Computed values

Compound, Space group, System, Method, Remark, E_vac − EF [eV]
ThAu2Si2, I4/mmm, "(100) surface, 8.6 Å film", DFT (LDA), -, 4.6
SrNiSi2 (11-20) surface, "R3m, no. 160", film thickness 3.9 Å, mBEEF, -, 3.5
Zn4Al, -, "(10-11)-oriented film, thickness ≈ 10 Å, indexed as {733} in the underlying cubic cell, Li substituted for the outermost Zn", DFT-PBEsol, -, 3.5
Y3Ni2AuIn3 (10-10) surface, "P-62m, no. 189", film thickness 6.5 Å, AM05, -, 2.7
Hf3NbN4 (11-20) surface, "R-3m, no. 166", film thickness 6.3 Å, DFT-HSE06, -, 3.2
Hf4TiN5, I4/m, "(100) surface, 3.5 Å film", MS1, -, 2.6
Ni3AuSn6 (11-20) surface, "R-3m, no. 166", film thickness 4.3 Å, DFT-HSE06, -, 4.4
Ba4Sr4Ca5, I4/m, "(101) surface, 5.5 Å film", DFT-PBEsol, -, 2.4
CrMnAl2 (110) surface, "P4mm, no. 99", film thickness 4.1 Å, optB86b-vdW, -, 4.6
CaY2Te3, -, "(010) film, about 9 Å thick, with Mg for the outermost Ca", DFT-PBEsol, -, 3.0
TiMo4S8Se2, "Cm, no. 8", "freestanding sheet, 2-layer slab", r2SCAN+D3(BJ), doubtful, 5.8
ZrAuIn (10-10) surface, "P-62m, no. 189", film thickness 18.7 Å, BEEF-vdW, -, 4.1
La3Ir2PtSn3 (10-10) surface, "P-62m, no. 189", film thickness 6.5 Å, r2SCAN+SOC, -, 2.6
Ru4AuAl5 (101) surface, "P4/mmm, no. 123", film thickness 8.9 Å, DFT-r2SCAN, -, 3.8
FeNi2 (110) surface, "I4/mmm, no. 139", film thickness 7.0 Å, DFT-PBEsol, -, 4.8
PdSe, -, "(11-20)-oriented film, thickness ≈ 11 Å", DFT-r2SCAN, -, 5.3